Computed values

crystal & space group & case & functional & remark & ΔE_f [eV] \\
\hline
ScAlN2 & P3m1 & neutral nitrogen vacancy (next to 3 Al and 1 Sc), 36-atom cell, chemical potentials of the pure elements & PET-OMat-S (machine-learned potential) & - & 3.8 \\
Cu2InGaO4 & P-3m1 & neutral lithium interstitial defect, 32-atom cell, chemical potentials of the pure elements & PW91 & doubtful: it includes the strain energy of another functional's geometry & -0.4 \\
Ga2S2Te & I41md & neutral lithium interstitial defect, 30-atom cell, chemical potentials of the pure elements & DFT-PBEsol & - & -0.3 \\
In2Ga4PSb5 & Pm & neutral phosphorus on the gallium site (site 4 of 4), 24-atom cell, chemical potentials of the pure elements & PET-OMat-S (machine-learned potential) & - & 1.6 \\
Ti2SnCN2 & P3m1 & neutral tin on the titanium site (next to 6 N), 24-atom cell, chemical potentials of the pure elements & DFT-PBE & doubtful: it includes the strain energy of another functional's geometry & 6.4 \\
Al2TaVO8 & Cm & neutral aluminum vacancy (site 1 of 2), 36-atom cell, chemical potentials of the pure elements & DFT-r2SCAN & doubtful: it includes the strain energy of another functional's geometry & 13.4 \\
Li3As & Fm-3m & neutral lithium vacancy (next to 4 As and 4 Li), supercell size: 64 atoms, chemical potential limit: Li-rich & DFT (LDA) & doubtful: it includes the strain energy of another functional's geometry & 0.7 \\
ScNbC2 & R-3m & neutral Sc vacancy, under +1% of biaxial strain in the (0001) plane ({111} on the underlying cubic axes), 28-atom cell, from the pure elements & DFT-PBEsol & - & 8.2 \\
Zr4Co4BiSb3 & P-43m & neutral Zr vacancy (site 1 of 2), 24-atom cell, from the pure elements & PET-OMat-S (machine-learned potential) & - & 3.8 \\
WO2 & P63/mmc & neutral oxygen self-interstitial, supercell size: 24 atoms, chemical potential limit: O-rich & rev-vdW-DF2 & - & 2.8 \\
NiS & P-3m1 & neutral sulfur on the nickel site, supercell size: 36 atoms, chemical potential limit: Ni-rich & SevenNet-l3i5 (machine-learned potential) & - & 3.0 \\
Mg6GaSb & Pmm2 & neutral Mg vacancy (site 4 of 4), 32-atom cell, from the pure elements & DFT-r2SCAN & doubtful & 0.2 \\
ζ′-Au5Sn & - & neutral tin vacancy, supercell size: 24 atoms, chemical potential limit: Sn-rich & DFT (LDA) & doubtful: it includes the strain energy of another functional's geometry & 2.6 \\
WMoSeTe3 & P3m1 & neutral molybdenum on the selenium site, 24-atom cell, chemical potentials of the pure elements & SevenNet-l3i5 (machine-learned potential) & doubtful: it includes the strain energy of another functional's geometry & 3.6 \\
GeSb2Se2Te2 & - & neutral germanium on the selenium site (next to 3 Sb) in a sheet, 28-atom cell, chemical potentials of the pure elements & DFT-PBEsol & doubtful & 1.4 \\
ScAlO3 & R32 & neutral aluminum vacancy, 40-atom cell, chemical potentials of the pure elements & DFT (LDA) & doubtful: it includes the strain energy of another functional's geometry & 12.6 \\
MoSTe & P3m1 & neutral molybdenum on the tellurium site (site 2 of 4), 36-atom cell, chemical potentials of the pure elements & DFT (LDA) & doubtful: it includes the strain energy of another functional's geometry & 4.0 \\
cubic BaZrO3 & Pm-3m & neutral Ba vacancy, 40-atom cell, from the pure elements & DFT-r2SCAN & - & 9.5 \\
HfNbCN & R3m & neutral N vacancy, 28-atom cell, from the pure elements & PET-OMat-S (machine-learned potential) & - & 2.1 \\
L11 PtCu & R-3m & neutral Cu vacancy, 32-atom cell, Cu-rich & DFT-PBEsol & - & 1.3 \\
PbSi5C6 & P3m1 & neutral Pb-on-Si antisite (site 5 of 5), 36-atom cell, from the pure elements & DFT-PBE & - & 3.9 \\
ZrTiH2 & Pmmm & neutral Zr-on-Ti antisite, 32-atom cell, from the pure elements & rev-vdW-DF2 & doubtful: it includes the strain energy of another functional's geometry & 0.1 \\
Zn2Sn3O8 & P63mc & neutral zinc vacancy (4-fold site), 26-atom cell, chemical potentials of the pure elements & PW91 & doubtful: it includes the strain energy of another functional's geometry & 5.5 \\
WMo3Se2Te6 & P3m1 & neutral tellurium on the selenium site (site 1 of 2), 36-atom cell, chemical potentials of the pure elements & rev-vdW-DF2 & - & 0.5 \\